Simulation summary

PBEsol gives a film, in (110) orientation, of S1 Sr1 (roughly 8 Å in thickness, outermost Sr sites occupied by Sn) a calculated Eg of 0.96 eV.
RPBE gives a film, in (10-10) orientation, of N3 Nb1 Ta2 (about 14 Å thick, orientation given in the ordered crystal's axes, with carbon in place of the outermost nitrogen) a calculated Eg of 0.00 eV.